Computed values

We ran AM05+SOC on In4SbP3 (Pm-3m) and found that its computed band gap is 0.00 eV. We ran PBEsol on K<sub>3</sub>SeO<sub>4</sub>H (#215) and found that its bulk modulus is 26 GPa. We ran r2SCAN on Au<sub>2</sub>Cs<sub>3</sub>Br (#71) and found that its computed band gap is 2.93 eV. We ran LDA on tetragonal TaCs₂OCl₅ (I4mm) (remark: doubtful) and found that its electron effective mass is 1.15 m_e. We ran r2SCAN on MoNi4 (I4/m) (+1.5% biaxial strain in the (001) plane) (remark: without LO-TO splitting) and found that its highest zone-center phonon is 256 cm-1. When tetragonal Ir₂HfTiY (I4̄m2) (on the lattice of YTiNbIr2) is calculated with MS-B86bl, the density of states within about 0.2 eV of the Fermi level is 0.803 states/eV per atom. We ran HSE06 on Zn<sub>2</sub>OS (#122) ((100) biaxial strain, ε = -1.2%) and found that its computed band gap is 2.57 eV. As measured, ZnO0.5S0.5 (alloy) has a band gap of 2.6 eV (film). When CuLaS<sub>2</sub> (#156) is calculated with r2SCAN, the lattice constant a is 4.104 Å, the lattice constant c is 6.239 Å, the density is 4.863 g/cm³, the mean distance to the nearest neighbour is 2.460 Å, the shortest distance from Cu to its first shell of neighbours is 2.284 Å and the longest distance from Cu to its first shell of neighbours is 2.464 Å. When CuLaS2 (monoclinic, P21/c) is measured, the density is 5.3 g/cm³ (single crystal, X-ray density). We ran r2SCAN on Al<sub>5</sub>TiY<sub>4</sub> (#123) and found that its volume is 21.9 Å³/atom. When PbSn<sub>2</sub>Ta<sub>9</sub> (#12) is calculated with PBEsol, the density is 15.63 g/cm³, the mean distance to the nearest neighbour is 2.876 Å, the lattice constant a is 9.779 Å, the lattice constant b is 6.207 Å, the lattice constant c is 7.385 Å and the β of the conventional cell is 100.8 °. When Al<sub>3</sub>Ag<sub>4</sub> (#71) ((001) biaxial strain, ε = -1%) is calculated with r2SCAN, the density of states within about 0.2 eV of the Fermi level is 0.231 states/eV per atom, the energy relative to the unstrained cell is 1.671 meV/atom and the mean in-plane stress, positive in tension is -1.621 GPa. We ran PBE0 on ordered In<sub>0.25</sub>Ga<sub>0.75</sub>As (#121) and found that its volume is 24.2 Å³/atom. We ran PBEsol on nickel germanide (#129) (-4.5% biaxial (110) strain at constant perpendicular cell length) and found that its lowest optical phonon at the zone centre (negative if imaginary) is 128.2 cm⁻¹. We ran LDA on GaMo<sub>4</sub>GeC<sub>2</sub> (#187) and found that its density of states within about 0.2 eV of the Fermi level is 0.528 states/eV per atom. When BaSr3Mg2As4 (Cm) is calculated with r2SCAN, the mean distance from Ba to its 7 nearest neighbours is 3.326 Å and the mean distance from Sr to its 7 nearest neighbours is 3.325 Å. We ran PBEsol on cubic perovskite strontium ferrate(IV) (under uniaxial strain of +3% in the [001] direction) and found that its density of states within about 0.2 eV of the Fermi level is 0.224 states/eV per atom, its spin polarisation near the Fermi level is -29.41 %, its largest spin moment on one atom is 2.718 μB, its energy relative to the unstrained cell is 6.849 meV/atom and its uniaxial stress, positive in tension is 6.454 GPa. As measured, unstrained SrFeO3 (perovskite, Pm-3m) has an ordered moment of 2.7 μB (for Fe, 77 K, helical spin structure).